We ran r2SCAN on TlLa4AlTiTa4O20 (P2_1, monoclinic) and found that its flatness of the equilibrium crystal shape is 2.15, its dominant facet family's share of the equilibrium crystal shape (ECS) area is 53 % and its mean surface energy of the equilibrium morphology is 0.80 J m-2.

When Zr6TlAl6C9Sb2 (P-3m1) is calculated with r²SCAN+rVV10, the flatness of the equilibrium crystal shape is 5.02, the dominant facet family's share of the equilibrium crystal shape (ECS) area is 73 %, the mean surface energy of the equilibrium morphology is 0.86 J m-2 and the 5 nm particle formation energy is -0.423 eV atom⁻¹.

When KTi12Sn2Bi4Sb8 (P6/mmm, hexagonal) is calculated with r²SCAN+rVV10, the flatness of the equilibrium crystal shape is 4.19, the mean surface energy of the equilibrium morphology is 0.52 J m-2 and the 5 nm particle formation energy is -0.320 eV atom⁻¹.

When RbNaCaLu4O8 (Cmc2_1, orthorhombic) is calculated with r2SCAN, the flatness of the equilibrium crystal shape is 1.12, the mean surface energy of the equilibrium morphology is 0.96 J m-2 and the 5 nm particle formation energy is -3.127 eV atom⁻¹.

When K2MoO4 (potassium orthomolybdate) (Fd-3m, cubic) is calculated with r²SCAN+U+rVV10, the flatness of the equilibrium crystal shape is 1 and the elongation of the equilibrium morphology is 1.

When ordered BaSr1.5Ca0.5MgSi2O8 (P3m1, trigonal) is calculated with r²SCAN+rVV10, the flatness of the equilibrium crystal shape is 1 and the mean surface energy of the equilibrium morphology is 1.33 J m-2.